{"formula": "hydrogen-terminated silicon (110) with one hydrogen atom on every surface atom", "case": "band of the Si-H stretch of SiH bonded to three Si (5 modes per cell) at the reacting site before the step Si-H* + MoO2Cl2 → Si-MoO2Cl* + HCl, 1.3 nm² per periodic cell", "xc": "rev-vdW-DF2", "average length of the bonds undergoing the stretching vibration [Å]": 1.508}
{"formula": "OH-terminated α-cristobalite SiO2(101) with 4.9 single Si-OH groups per nm²", "case": "band of the C-C stretch of CH bonded to two C (mixed with the skeletal bend at CH bonded to two C; bend of CH bonded to two C; the 4th highest in wavenumber of 4 such; one mode per cell) at the reacting site after the step O-H* + SiPh(OMe)3 → O-SiPh(OMe)2* + MeOH, 1.6 nm² per periodic cell", "xc": "GGA-PBEsol", "remark": "the product may have lower forms", "average length of the bonds undergoing the stretching vibration [Å]": 1.395}